When Cu3AgIn3Sn (Pmm2, no. 25) is calculated with SG4 (remark: doubtful), the density of states within about 0.4 eV of the Fermi level is 0.298 states/eV per atom.